When Hf replacing In in ordered In$_{0.25}$Al$_{0.75}$P (P-43m) (alloy with ordered site occupancies) is calculated with DD-RSH-CAM, the distance from the Hf atom to its nearest neighbour, P (charge +1) is 2.50 Å, the displacement of the Hf atom from the lattice site (charge +1) is 0.02 Å, the distance from the Hf atom to its nearest neighbour, P (charge 0) is 2.51 Å and the displacement of the Hf atom from the lattice site (charge 0) is 0.01 Å.